Computed values

* atomic N adsorbed on Ru/Si-terminated CsCl-type RuSi(110): r2SCAN+rVV10//rev-vdW-DF2 (remark: the same calculation in rev-vdW-DF2 missed its lab check) formation energy referenced to gas-phase NH3 and H2 0.83 eV
* O_i in a-In-Ga-Zn-O (In:Ga:Zn = 3:2:1), at a site where it rests at charge 0 as a peroxide ion, with O bonded to In at 2.13 Å, and O bonded to In at 2.26 Å, In at 2.36 Å, In at 2.37 Å, Fermi level at the conduction band minimum, against ½O2: r2SCAN meta-GGA (remark: a learned potential made the glass; not checked against measurements, and a related check on crystals missed; a single hole may be bound too weakly; one site in one model) defect formation energy E^f[X^q] for q = -1 0.44 eV
* N/Ti-terminated TiN(100) with adsorbed TiNI2: r2SCAN+rVV10//rev-vdW-DF2 (remark: the same calculation in rev-vdW-DF2 missed its lab check) formation energy ΔEf with respect to solid titanium and gaseous HI, NH3 and H2 -5.15 eV
* Al(acac)(CH3)* on Cu(111), acac: acetylacetonate: RPBE//rev-vdW-DF2 (remark: the same calculation in rev-vdW-DF2 missed its lab check) formation energy ΔEf with respect to solid aluminum and gaseous CH4, H2O and H2 5.25 eV
* CH3NC adsorbed on Ir(111): rev-vdW-DF2 (remark: this method missed its lab check) E_form (ref. CH4(g), NH3(g), H2(g)) 2.07 eV
* Si vacancy defect near the (001) Si/Si4O5N2 interface, 8.9 Å into the Si from interface 2, at a site bonded to 4 Si, Fermi level at the VBM of Si, against Si: HSE06 hybrid DFT (remark: one site in one model; the defect moves or rebonds away from this site; not checked against measurements) E^f (q = -2) 5.90 eV
* interstitial O in amorphous Ga-Zn oxide (Ga:Zn = 5:1), at a site where it rests at charge 0 as a peroxide ion, with O bonded to Ga at 1.90 Å, and O bonded to Ga at 1.92 Å, Ga at 2.01 Å, Fermi level at the conduction band minimum, against ½O2: DD-PBE0 (remark: a learned potential made the glass; not checked against measurements, and a related check on crystals missed; one site in one model) defect formation energy E^f[X^q] for q = 0 1.25 eV, defect formation energy E^f[X^q] for q = -2 -3.04 eV
* molecular O2 interstitial defect in amorphous InZnO (In/Zn = 1/2), at a site beside a void where it rests at charge 0 as a triplet O2 molecule, with O bonded to In at 2.52 Å, In at 2.55 Å, and O bonded to Zn at 2.49 Å, Fermi level at the conduction band minimum, against O2 gas: HISS (remark: a learned potential made the glass; not checked against measurements, and a related check on crystals missed; without dispersion; one site in one model; includes a lasting rearrangement of the glass) defect formation energy E^f[X^q] for q = -2 -0.96 eV
* CH3CH2CH adsorbed on N-terminated ε-TaN(10-11): RPBE//rev-vdW-DF2 (remark: the same calculation in rev-vdW-DF2 missed its lab check) formation energy referenced to gas-phase CH4 and H2 2.10 eV
* SiF2CH3 on the Mo/Si-terminated (110) surface of tetragonal MoSi2: RPBE//rev-vdW-DF2 (remark: the same calculation in rev-vdW-DF2 missed its lab check) reaction energy of formation from gaseous CH4, SiH4, HF and H2 -2.35 eV
* atomic B adsorbed on W(110): optB88-vdW//rev-vdW-DF2 (remark: the same calculation in rev-vdW-DF2 missed its lab check) formation energy referenced to gas-phase BH3 and H2 -1.05 eV
* F interstitial in amorphous In-Ga-O (In:Ga = 1:5), at a site where it rests at charge -1 as a fluoride ion, with F bonded to Ga at 1.98 Å, Ga at 2.01 Å, Fermi level at the conduction band minimum, against ½F2: HISS (remark: a learned potential made the glass; not checked against measurements; one site in one model) defect formation energy E^f[X^q] for q = -1 -3.85 eV
* adsorbed CH3N on Si-terminated CoSi2(111): rev-vdW-DF2 (remark: this method missed its lab check) E_form (ref. CH4(g), NH3(g), H2(g)) 1.09 eV
* O adatom on Ru(10-15) at an initial EtCp coverage of 1.8 nm⁻², 1.69 nm² cell: optB88-vdW//rev-vdW-DF2 (remark: the same calculation in rev-vdW-DF2 missed its lab check on clean surfaces) formation energy referenced to gas-phase H2O and H2 -1.00 eV
* AlHF* on Rh(111): optB88-vdW//rev-vdW-DF2 (remark: the same calculation in rev-vdW-DF2 missed its lab check; a bond is so stretched that an adsorbate may be little more than its pieces) formation energy from bulk Al and gaseous HF -3.68 eV
* SiH3SiH2 adsorbed on Ni(111): r2SCAN+rVV10//rev-vdW-DF2 (remark: the same calculation in rev-vdW-DF2 missed its lab check; some starts fell apart, so it may be short-lived) formation energy referenced to gas-phase SiH4 and H2 -1.99 eV
* HCO* on F-precovered Mo(110), 7.1 F nm⁻², 1.12 nm² cell: RPBE//rev-vdW-DF2 (remark: the same calculation in rev-vdW-DF2 missed its lab check on clean surfaces; the layer rearranges into a higher form than its reference, and a lower one may exist) E_form (ref. CH4(g), H2O(g), H2(g)) 1.61 eV, adsorption energy difference from the bare surface (positive if weaker) 0.65 eV
* MoO(H2O)N on β-Mo2N(001) with both Mo and N atoms in the terminating layer: optB88-vdW//rev-vdW-DF2 (remark: the same calculation in rev-vdW-DF2 missed its lab check) formation energy ΔEf with respect to solid molybdenum and gaseous NH3, H2O and H2 -1.65 eV
* Co(tmeda)(C2H4) adsorbed on Co(0001), tmeda: tetramethylethylenediamine: rev-vdW-DF2 (remark: this method missed its lab check) formation energy ΔEf with respect to solid cobalt and gaseous CH4, NH3 and H2 6.26 eV
* extra hydrogen atom in an interstitial position near the Al2O3/SiC(0001) boundary (4H polytype), 2.5 Å into the 4H-SiC from interface 1, the Si face, (0001), of 4H-SiC against Al2O3, bonded to 1 C + 1 Si at charge +1, bonded to 3 Si at charge -1, Fermi level at the VBM of 4H-SiC, against H2 molecules: HISS (remark: one site in one model; not checked against measurements) E^f (q = 0) 3.15 eV, E^f (q = -1) 4.74 eV
* molecular O2 interstitial defect in amorphous InZnO (In/Zn = 1/1), at a site beside a void where it rests at charge 0 as a triplet O2 molecule, with O bonded to In at 2.60 Å, and O bonded to Zn at 2.29 Å, Zn at 2.40 Å, Fermi level at the conduction band minimum, against O2 gas: r2SCAN meta-GGA (remark: a learned potential made the glass; not checked against measurements, and a related check on crystals missed; without dispersion; one site in one model; includes a lasting rearrangement of the glass) defect formation energy E^f[X^q] for q = -1 0.85 eV
* atomic C adsorbed on Si-terminated C54-TiSi2(111): optB88-vdW//rev-vdW-DF2 (remark: the same calculation in rev-vdW-DF2 missed its lab check; the surface itself rearranges) formation energy referenced to gas-phase CH4 and H2 1.49 eV
* Co/Si-terminated CoSi(100) with adsorbed CH3CH(CH3)NC(CH3)NC(CH)CH3: rev-vdW-DF2 (remark: this method missed its lab check) E_form (ref. CH4(g), NH3(g), H2(g)) 6.35 eV
* N2 molecule at an interstitial site in amorphous InGaZnO with an In:Ga:Zn ratio of 1:1:2, at a site beside a void where it rests at charge 0 as an N2 molecule, with N bonded to no metal, and N bonded to no metal, Fermi level at the conduction band minimum, against N2 gas: r2SCAN meta-GGA (remark: a learned potential made the glass; not checked against measurements; without dispersion; one site in one model) defect formation energy E^f[X^q] for q = 0 0.62 eV